compound, space group, method, result
RaLaCrTiO6, F-43m, r2SCAN+U shifted to the HSE06 gap, long-wavelength limit of the optical refractive index n_∞ 2.28; high-frequency dielectric constant ε_∞ 5.18; optical constant n at 589 nm 2.36; Abbe number V_d 21; direct absorption edge (α = 1 μm⁻¹) 4.06 eV; calculated absorption threshold measured from the band-gap energy 0.68 eV
Na3PaI2Cl6, C2/m, r2SCAN shifted to the HSE06 gap+SOC, long-wavelength limit of the optical refractive index n_∞ 1.83; high-frequency dielectric constant ε_∞ 3.35; optical constant n at 589 nm 1.99; birefringence in the long-wavelength limit 0.045; Δn(589 nm) 0.176; direct absorption edge (α = 1 μm⁻¹) 1.92 eV
potassium hexafluoroniobate, P4_2/mcm, r2SCAN shifted to the HSE06 gap, long-wavelength limit of the optical refractive index n_∞ 1.49; high-frequency dielectric constant ε_∞ 2.21; optical constant n at 589 nm 1.50; birefringence in the long-wavelength limit 0.003; Δn(589 nm) 0.003; Abbe number V_d 56
Rb2Ba3Cu2Sb2S10, C2/m, r2SCAN+rVV10 shifted to the HSE06 gap, long-wavelength limit of the optical refractive index n_∞ 2.38; high-frequency dielectric constant ε_∞ 5.66; optical constant n at 589 nm 2.57; birefringence in the long-wavelength limit 0.263; Δn(589 nm) 0.322; direct absorption edge (α = 1 μm⁻¹) 2.39 eV
CsSrBr2Cl, P4/mmm, r2SCAN+rVV10 shifted to the HSE06 gap, long-wavelength limit of the optical refractive index n_∞ 1.65; high-frequency dielectric constant ε_∞ 2.74; optical constant n at 589 nm 1.68; birefringence in the long-wavelength limit 0.012; Δn(589 nm) 0.013; Abbe number V_d 38
mercury(II) orthoborate, R-3c, r2SCAN+rVV10 shifted to the HSE06 gap, long-wavelength limit of the optical refractive index n_∞ 1.99; high-frequency dielectric constant ε_∞ 3.97; optical constant n at 589 nm 2.04; birefringence in the long-wavelength limit 0.259; Δn(589 nm) 0.288; Abbe number V_d 28
TlGeVI6, P312, r2SCAN+U+rVV10 shifted to the HSE06 gap, long-wavelength limit of the optical refractive index n_∞ 2.93; high-frequency dielectric constant ε_∞ 8.59; optical constant n at 589 nm 2.56; birefringence in the long-wavelength limit 0.378; Δn(589 nm) 0.022; direct absorption edge (α = 1 μm⁻¹) 0.76 eV
tetragonal lead bismuth niobate, -, r2SCAN shifted to the HSE06 gap, long-wavelength limit of the optical refractive index n_∞ 2.43; high-frequency dielectric constant ε_∞ 5.91; optical constant n at 589 nm 2.53; birefringence in the long-wavelength limit 0.071; Δn(589 nm) 0.081; direct absorption edge (α = 1 μm⁻¹) 4.02 eV